According to rev-vdW-DF2, Si(CH3)3(OC(CF3)(CHC(CF3)(O))) adsorbed on Ru(0001) has a shortest bond from adsorbate O to surface Ru of 2.14 Å, a shortest bond from adsorbate C to surface Ru of 2.13 Å, a longest C-Si bond length within the adsorbate of 1.87 Å, a Si-O bond length within the adsorbate of 1.74 Å, a longest O-C bond length within the adsorbate of 1.42 Å and a longest C-C bond length within the adsorbate of 1.53 Å.